Simulation summary

Compound & Space group & Functional & Bulk modulus [GPa] & experiment \\
\hline
Zn3MnO4 & I-42m & r2SCAN+U & 142 & - \\
VLaSi & No. 129 & r2SCAN & 54 & - \\
ZnRbP & No. 187 & r2SCAN+rVV10 & 42 & - \\
monticellite (CaMgSiO4) & Pnma & r2SCAN & 111 & bulk modulus 113 GPa (olivine, single crystal, 300 K, isothermal, K' fixed at 4, natural sample with minor Fe, high-pressure X-ray diffraction) \\
IrMoZr2 & No. 225 & r2SCAN & 187 & - \\
Ir6CaSi4 & No. 187 & r2SCAN & 247 & - \\
AlSc2GeC & No. 123 & r2SCAN & 117 & - \\
MnFeSiO4 & Pnma & r2SCAN+U & 136 & - \\
Ni3La4C5 & No. 12 & r2SCAN & 93 & - \\
V2MnRb2O7 & No. 136 & r2SCAN+U & 37 & - \\
Fe3VNb2 & No. 194 & r2SCAN & 188 & - \\
Sn4In2Ba3 & No. 12 & r2SCAN & 35 & - \\
BaSrSn & Pnma & r2SCAN & 20 & - \\
AlPd6Fe & No. 65 & r2SCAN & 175 & - \\
Sc3N2 & No. 164 & r2SCAN & 130 & - \\
Al4Y3Si6 & No. 164 & r2SCAN & 85 & - \\